First-principles data

Formula	Space group	Case	Theory	Valence band maximum below the vacuum level [eV]
Sr2BeSb2	Pnma	(011) surface	r²SCAN+rVV10	3.40
ordered Ge0.5Si0.5O2(1 3 0)	C2/c	-	r2SCAN	7.96